First-principles data

With r2SCAN, we obtain for TmTiSbO6 (P312) (remark: 4f levels left out) a theoretical energy gap of 3.34 eV.
With r2SCAN+rVV10, we obtain for Mn4Rh5Sb (C2/m) a maximum local moment m_max of 3.89 μB, a magnetisation μ_0M of 1.47 T, an absolute spin polarisation at the Fermi level of 53 % and an energetic preference for ferromagnetism over the lowest-lying alternative ordering of 26 meV per magnetic atom.
Calculations on Ti4CrMn6Fe (P-3m1) (double counting: fixed, kelvin: 600) with PBEsol+DMFT at 600 K with a fixed double counting, paramagnetic yield an energy gap from paramagnetic DMFT of 0.0 eV, a correlation-induced mass enhancement calculated with DMFT of 1.9, a Sommerfeld constant per formula unit calculated within DMFT of 90.6 mJ/(mol K²), a largest long-time local moment (z component, paramagnetic DMFT) of 1.0 μB and a largest DMFT instantaneous local moment m_inst along the spin quantisation axis of 2.32 μB.
With r2SCAN, we obtain for Ba2Mg4PtZn3 (P4mm) a mass density of 5.06 g/cm^3, a decomposition energy ΔE_d (compound minus competing phases) of 45 meV per atom, an atomization energy per atom of 2.42 eV atom⁻¹ and a DOS(E_F) of 0.66 per eV per atom.